BeCdSSe (P3m1, No. 156) by HSE => calculated energy gap 2.05 eV